Calculated properties

2H-molybdenum disulfide (P6_3/mmc, hexagonal), C_S–C_S, 2H polytype, at the measured lattice, charge 0, D3h symmetry, atom: one of the defect's two C, with 1 C and 3 Mo as neighbours by r²SCAN → on-site IFC along the stiffest principal axis (rest of the lattice fixed) 18.6 eV/Å², middle eigenvalue of the on-site force-constant matrix with all other atoms held fixed 18.3 eV/Å², on-site IFC (softest axis, other atoms fixed) 15.9 eV/Å²
bixbyite yttrium oxide, Si_Y–N_O, charge +2, C1 symmetry, atom: the defect's Si, with 3 O and 1 N as neighbours by r²SCAN → on-site IFC along the stiffest principal axis (rest of the lattice fixed) 38.1 eV/Å², middle eigenvalue of the on-site force-constant matrix with all other atoms held fixed 36.7 eV/Å², on-site IFC (softest axis, other atoms fixed) 32.9 eV/Å²
disilicon dinitride oxide (Cmc2_1, orthorhombic), N_O–B_Si, charge +2, C1 symmetry, atom: the defect's B, with 3 N as neighbours by r²SCAN (remark: the ground state's spin is unsure) → on-site IFC along the stiffest principal axis (rest of the lattice fixed) 58.9 eV/Å², middle eigenvalue of the on-site force-constant matrix with all other atoms held fixed 33.8 eV/Å², on-site IFC (softest axis, other atoms fixed) 14.3 eV/Å²
ordered Hf0.5Zr0.5O2 (Pc, monoclinic), N_O–Mg_Hf, polar orthorhombic phase, Hf and Zr in alternate (001) planes, charge +3, at a 3-fold site of O, C1 symmetry, atom: the defect's N, with 2 O, 1 Hf and 1 Mg as neighbours by r²SCAN → on-site IFC along the stiffest principal axis (rest of the lattice fixed) 55.7 eV/Å², middle eigenvalue of the on-site force-constant matrix with all other atoms held fixed 51.4 eV/Å², on-site IFC (softest axis, other atoms fixed) 9.82 eV/Å²
alpha-alumina, C_O–C_O, charge 0, C1 symmetry, atom: the other of the defect's two C, with 1 C and 4 Al as neighbours by r²SCAN → on-site IFC along the stiffest principal axis (rest of the lattice fixed) 36.9 eV/Å², middle eigenvalue of the on-site force-constant matrix with all other atoms held fixed 25.0 eV/Å², on-site IFC (softest axis, other atoms fixed) 13.9 eV/Å²
fluorite calcium fluoride, O_F–O_F, charge 0, D2h symmetry, atom: the other of the defect's two O, with 1 O and 4 Ca as neighbours by r²SCAN → on-site IFC along the stiffest principal axis (rest of the lattice fixed) 19.7 eV/Å², middle eigenvalue of the on-site force-constant matrix with all other atoms held fixed 11.3 eV/Å², on-site IFC (softest axis, other atoms fixed) 3.03 eV/Å²
3C-silicon carbide (F-43m, cubic), H_i–C_Si, 3C polytype, charge 0, C3v symmetry, atom: the defect's H, with 1 C as neighbours by r²SCAN → on-site IFC along the stiffest principal axis (rest of the lattice fixed) 28.2 eV/Å², middle eigenvalue of the on-site force-constant matrix with all other atoms held fixed 3.12 eV/Å², on-site IFC (softest axis, other atoms fixed) 3.12 eV/Å², harmonic zero-point energy difference (H minus D) 81 meV
diamond-cubic germanium, As_Ge–Al_Ge, at the measured lattice, charge 0, C3v symmetry, atom: the defect's Al, with 3 Ge and 1 As as neighbours by r²SCAN → on-site IFC along the stiffest principal axis (rest of the lattice fixed) 11.5 eV/Å², middle eigenvalue of the on-site force-constant matrix with all other atoms held fixed 11.5 eV/Å², on-site IFC (softest axis, other atoms fixed) 9.45 eV/Å²